Crystal & Symmetry & Method & Result & lab value \\
\hline
KMgCrF6 & P-31c & r2SCAN+U & average volume per atom 15 Å^3/atom & - \\
C8H23Cl2N3V & Cc & r2SCAN+rVV10 & net magnetization 0.0 μ_B/atom & - \\
Y2MgFeC & P4/mmm & DFT (r2SCAN) & n(Y 4d) per atom summed over filled states 2.3; occupied Y 4d band centre relative to E_F -1.73 eV; n(Fe 3d) per atom summed over filled states 6.7; occupied Fe 3d band centre relative to E_F -2.28 eV; n(C 2p) per atom summed over filled states 3.5; occupied C 2p band centre relative to E_F -2.97 eV & - \\
CsRe3Se4Br2 & P2_1/c & r2SCAN+rVV10 & effective hole mass along a direction tilted 7° from the normal to the b–c plane 1.4 m_0; hole band mass in a direction inclined at 7° to [001] 5.2 m_0 & - \\
CuGaTe4Cl4 & P21/c & r2SCAN+rVV10 & average volume per atom 29 Å^3/atom & - \\
KCm(NH2)4 & C2/c & DFT (r2SCAN) & n(N 2p) per atom summed over filled states 4.3; nitrogen 2p band centre (filled states only, valence band top at zero) -3.13 eV; n(H 1s) per atom summed over filled states 0.4; hydrogen 1s band centre (filled states only, valence band top at zero) -5.99 eV & - \\
Sr2Pt3Al4Si & P-4m2 & DFT (r2SCAN) & Im ε_inter at ħω = 0.5 eV 74; Im ε_inter at ħω = 0.75 eV 35; Im ε_inter at ħω = 1 eV 32; Im ε_inter at ħω = 1.25 eV 27; Im ε_inter at ħω = 1.5 eV 19; Im ε_inter at ħω = 2 eV 20 & - \\
Y5In2Ge & I4/mcm & DFT (r2SCAN) & n(Ge 4s) per atom summed over filled states 1.4; occupied Ge 4s band centre relative to E_F -8.28 eV; n(Ge 4p) per atom summed over filled states 3.3; occupied Ge 4p band centre relative to E_F -2.11 eV & - \\
Ca5Ga2Sb6 & Pbam & r2SCAN+rVV10 & shear modulus μ 27.1 GPa; modulus of elasticity 67.4 GPa; Poisson ratio (ν) 0.24; ρ 4.76 g/cm3; bulk modulus under hydrostatic loading 43.7 GPa; universal elastic anisotropy (A_U) 0.15 & shear modulus 23.5 GPa (speed of sound), density 4.7 g/cm³ (orthorhombic, from X-ray cell), bulk modulus 40.9 GPa (speed of sound) \\
Sr6IrCu & C2/m & r2SCAN+rVV10 & n(Ir 5d) per atom summed over filled states 9.0; occupied Ir 5d band centre relative to E_F -1.86 eV; n(Cu 3d) per atom summed over filled states 9.9; occupied Cu 3d band centre relative to E_F -2.97 eV & - \\
K2Pd3PtSe6 & R-3m & r2SCAN + spin-orbit coupling & valence-band spin splitting 0.00 meV; linear-in-k valence-band spin-splitting parameter 0.00 eV Å; conduction band spin-splitting energy 0.00 meV; conduction-band spin-splitting coefficient α 0.00 eV Å & - \\
Na3IrH6 & Pnma & DFT (r2SCAN) & r²SCAN bandgap excluding SOC 3.68 eV & - \\